At the PET-OMat-S (machine-learned potential) level, CoNiSi4(100) surface (No. 12) (18.5 Å thick) shows a γ_surf of 1.30 J/m².